r2SCAN+rVV10 with HSE06 band edges run on Mg2Cd3TeS4 (I-4m2), Li on Cd's site, site 2a at 0 0 0, in the growth that favours it most finished: formation energy (charge 0, Fermi level at VBM) = 0.93 eV, formation energy (charge -1, Fermi level at VBM) = 1.03 eV
r2SCAN run on BiCaO₆SrY (P-1), (001) slab, terminated by 2 O, with YBi beneath, from the bulk band edges finished: electron affinity χ = 3.21 eV
r2SCAN run on monoclinic O₂Zr, scandium-gallium pair (Sc_Zr–Ga_Zr) (remark: the host may rearrange around Ga_Zr–Sc_Zr(0)) finished: (0/-2) defect level above the top of the valence band = 0.72 eV
HSE06 run on Sr(InₓY₁₋ₓ)₂O₄ (x = 0.375) (Pnma), random alloy finished: computed electronic band gap = 4.62 eV